Calculations on monoclinic CaLu2Ag2S5 [C2/m, monoclinic] with r2SCAN yield a bulk modulus of 69 GPa.
With r²SCAN+rVV10, we obtain for Th(PO4)I [Cmcm] a bulk modulus of 105 GPa.
Calculations on orthorhombic calcium metaplumbate with r2SCAN yield a bulk modulus of 130 GPa.
Calculations on trigonal NaNi3AlO8 [P-3m1, trigonal] with r²SCAN+rVV10 yield a bulk modulus of 89 GPa.
With r²SCAN+U, we obtain for monoclinic Li2NiSnO4 [P2/m, monoclinic] a bulk modulus of 118 GPa.
Calculations on triclinic FeAl4(PO4)5 [P-1, triclinic] with r²SCAN+rVV10 yield a bulk modulus of 19 GPa.
With r2SCAN, we obtain for Heusler Ni2HfGa a bulk modulus of 176 GPa.
Calculations on Na3ScCl6 [P21/c] with PBE yield a bulk modulus of 21 GPa.
Calculations on orthorhombic LuFe2Si2 [Pbcm, orthorhombic] with r2SCAN yield a bulk modulus of 134 GPa.
Calculations on YReB2 [Pnma] with r2SCAN yield a bulk modulus of 213 GPa.
Calculations on monoclinic Li3Al2CrO6 [C2/m, monoclinic] with r2SCAN yield a bulk modulus of 151 GPa.
With r2SCAN, we obtain for rhombohedral Li3Ga2 [R-3m, rhombohedral] a bulk modulus of 42 GPa.
Calculations on monoclinic Ir2SbAsTe2 [P21, monoclinic] with r2SCAN yield a bulk modulus of 141 GPa.
Calculations on tetragonal EuB2C2 [I4/mcm, tetragonal] with PBE yield a bulk modulus of 140 GPa.
With r2SCAN, we obtain for orthorhombic Gd2MnAu2 [Immm, orthorhombic] a bulk modulus of 83 GPa.
With PBE, we obtain for tetragonal Nb2Ru5SnB2 [P4/mbm, tetragonal] a bulk modulus of 254 GPa.
With r²SCAN+rVV10, we obtain for trigonal KCaAu2Sb2 [P-3m1, trigonal] a bulk modulus of 43 GPa.
With r2SCAN, we obtain for rhombohedral CeScN2 [R-3m, rhombohedral] a bulk modulus of 163 GPa.
With r²SCAN+rVV10, we obtain for orthorhombic BaCu2Se2 [Pnma, orthorhombic] a bulk modulus of 67 GPa.
Calculations on monoclinic CsBiO2 [P21/c, monoclinic] with r²SCAN+rVV10 yield a bulk modulus of 35 GPa.
With r2SCAN, we obtain for tetragonal TiFe2Ge2 [I4/mmm, tetragonal] a bulk modulus of 140 GPa.
With PBE, we obtain for B-niobia [C2/c, monoclinic] a bulk modulus of 110 GPa.
Calculations on hexagonal SrNiGe [P63/mmc, hexagonal] with r2SCAN yield a bulk modulus of 67 GPa.
With r2SCAN, we obtain for rhombohedral K2SrBe2F8 [R-3m, rhombohedral] a bulk modulus of 50 GPa.
With r2SCAN, we obtain for NaEuS2 [R-3m] a bulk modulus of 42 GPa.
Calculations on YPtAs [F-43m] with r2SCAN yield a bulk modulus of 111 GPa.
With r2SCAN, we obtain for tetragonal BaNb4O6 [P4/mmm, tetragonal] a bulk modulus of 203 GPa.
Calculations on hexagonal HfFe3B2 [P6/mmm, hexagonal] with PBE yield a bulk modulus of 239 GPa.
Calculations on NbO2 [P21/c] with PBE yield a bulk modulus of 227 GPa. When NbO2 (tetragonal, I41/a) is measured, the bulk modulus is 235.42 GPa (296 K, adiabatic, Hill average from single-crystal constants, ultrasonic pulse).
Calculations on rhombohedral ordered Rb0.5Li0.5SbO3 [R-3, rhombohedral] with r²SCAN+rVV10 yield a bulk modulus of 83 GPa.
Calculations on orthorhombic MoFeB3 [Cmcm, orthorhombic] with r2SCAN yield a bulk modulus of 290 GPa.
With r2SCAN, we obtain for hexagonal YAuIn [P-62m, hexagonal] a bulk modulus of 93 GPa.